First-principles data

We ran HSE06-D3(BJ)//r2SCAN+rVV10 with a ωB97M-V cluster correction on the etch step (*O)2SiF2 + COF2(g) → (*O)SiF3 + *OCOF (COF2 breaking the Si-O back bond) on α-quartz SiO2(0001) with 9.7 F per nm² (1.44 nm² cell) (remark: not checked against measurements) and found that its adsorption energy E$_{ads}$ before reaction (negative = exothermic) is -0.22 eV and its product energy relative to the separated reactants is 0.66 eV. When an O atom (bonded to H and C, and to Ti of the surface) of intact adsorbed MeOH on clean (001) face of TiSi$_{2}$ in the C54 structure (coverage 0.64 per nm²) is calculated with r2SCAN on r2SCAN+rVV10 geometries (remark: the thin slab distorts; the surface is metastable, as it has a lower form), the ground-state Bader charge of O is -1.25 e, the q$_{Bader}$(O) with the core hole (hole charge included) is -0.86 e and the screening electrons gained by the adsorbate with the core hole (Bader count, which overstates charge transfer) is 0.51.